compound & space group & system & method & remark & result \\
\hline
Y2S3 & Pnma & (010) surface, 7.7 Å film & HSE & - & γ$_{surf}$ 0.76 J m⁻² \\
(110) Ni3 Se4 Te2 surface & C2/m & 3.6-Å-thick slab & r2SCAN+rVV10 & doubtful: it includes the strain energy of another functional's geometry & γ$_{surf}$ 0.68 J m⁻² \\
SrCaGe & P31m & Zr substituting for Sr, 1 in 9 & r2SCAN+D3(BJ)-ATM & - & total spin moment per cell 2 μB; highest spin moment of any atom 0.967 μB \\
B1 Ti2 & C2/m & - & HSE & - & cell volume per atom 12.8 A^3/atom \\
Mo4 Ta1 W2 & I4mm & neutral vacant tungsten site (Va$_\text{W}$) (8-fold site), 35-atom supercell, referenced to the pure elements & BEEF-vdW & doubtful: it includes the strain energy of another functional's geometry & formation energy E$_f$ 3.72 eV \\
Nb5 Te4 & I4/m & lanthanum substituting for niobium (La$_\text{Nb}$) (12-fold site), on 1 of 15 sublattice sites & SevenNet-l3i5 (machine-learned potential) & - & substitution energy 0.38 eV \\
Zr4Cu2Au2AlGa3 & Cmm2 & - & rMS-RPBEl & - & calculated E$_g$ 0.00 eV \\
Cd6 S4 Se1 Te1 & P3m1 & neutral vacant cadmium site (Va$_\text{Cd}$) (site 1 of 6), 36-atom supercell, referenced to the pure elements & GGA-PBEsol & - & formation energy E$_f$ 3.55 eV \\
LaPtPdIn & R3m & (11-20) surface, 6.9 Å film & GGA-PBEsol & - & mean density of states in a window of roughly ±0.2 eV centred on E$_F$ 0.664 states/eV per atom \\
Si3 Sn2 & Cm & neutral vacant tin site (Va$_\text{Sn}$) (site 1 of 4), periodic cell with 30 atoms & r²SCAN & doubtful: a label or description may not fit the structure that was computed & mean radial displacement of the defect's first coordination shell (positive outward) -0.784 Å \\
Nb2 S4 Se2 W1 & - & phosphorus substituting for selenium (P$_\text{Se}$) in a sheet, on 1 of 8 sublattice sites & HSE & - & mean density of states in a window of roughly ±0.4 eV centred on E$_F$ 0.346 states/eV per atom \\
B5N4P & I-4 & (100) surface, 9.0 Å film & HSE & - & E$_{vac}$ − E$_{VBM}$ 5.82 eV \\
Cu2AlS3 & Cc & Pb substituting for Al, 1 in 6 & WC & - & mean density of states in a window of roughly ±0.4 eV centred on E$_F$ 0.481 states/eV per atom \\
Ag2 F1 H2 I1 O1 & P2$_1$ & sulfur substituting for fluorine (S$_\text{F}$), on 1 of 4 sublattice sites & HSE & doubtful & calculated maximum gap around the Fermi energy 1.099 eV \\
Mo1 Re1 Se4 & Cm & nanosheet, 2L & r2SCAN+D3(BJ) & - & mean nearest-neighbour (NN) spacing 2.504 Å; vertical distance between the top and bottom atoms 10.03 Å; mean layer spacing 6.529 Å \\
Al2 As7 Ga1 In4 & R3m & neutral vacant indium site (Va$_\text{In}$) (site 3 of 4), 42-atom supercell, referenced to the pure elements & GGA-PBEsol & - & formation energy E$_f$ 2.74 eV \\
Hg3STe2 & Imm2 & (010) surface, 20.1 Å film & HSEsol & - & EA 4.89 eV \\
Ba1 Ca2 P2 & P$\bar{3}$m1 & neutral vacant calcium site (Va$_\text{Ca}$), periodic cell with 45 atoms & evGW0@r2SCAN & - & calculated maximum gap around the Fermi energy 1.513 eV \\
B4 Ni1 & R$\bar{3}$m & - & GGA-PBEsol & - & cell volume per atom 7.2 A^3/atom \\
SrCa2Zn2Ga7 & R-3m & - & r²SCAN & - & bulk modulus 59 GPa \\
delafossite ScCuO2 & R-3m & Sr substituting for Sc, 1 in 7 & HSE & doubtful: it includes the strain energy of another functional's geometry & substitution energy 4.35 eV \\
Mg5 Ni1 Zn4 & P4/mmm & - & MS-PBEl & - & calculated E$_g$ 0.00 eV \\
Ti2GaGe3 & - & (010) film, about 11 Å thick (on the ordered crystal's own axes) & GGA-PBEsol & - & work function 4.55 eV \\
BaNi3P2 & C2/m & (100) surface, 19.8 Å film & WC & - & work function 2.77 eV \\